First-principles data

At the r2SCAN+rVV10 level, C10H9Br4N3Pt in P21/m shows an energy spacing of the two uppermost valence bands of 0.18 eV.

At the r2SCAN+rVV10 level, Sn3Ge2Te6 in R-3m shows a DOS at the Fermi level (SOC included) of 0.43 per eV per atom.